Computed values

MgRh3(011) slab in No. 44, top layer Rh, then Mg
functional: r2SCAN
electron work function: 4.44 eV

WMn2B4(011) slab in No. 71, top layer B, then B and Mn
functional: r2SCAN
electron work function: 4.86 eV